First-principles data

| Compound | Symmetry | System | Theory | f-projected spin magnetization within the atom's PAW sphere [electrons] |
|---|---|---|---|---|
| ordered Hf<sub>0.5</sub>Zr<sub>0.5</sub>O<sub>2</sub> | No. 7 | Sc<sub>Hf</sub>-C<sub>O</sub> complex, polar orthorhombic phase, Hf and Zr in alternate (001) planes, charge +2, spin 1/2, on the O site with 1 Hf and 2 Zr at a mean 2.11 Å, about C1 symmetry, nucleus: Zr with 6 O at 2.02 to 2.35 Å and 1 C at 2.22 Å, 2.22 Å from the atom with the most spin | HSE | 0.002 |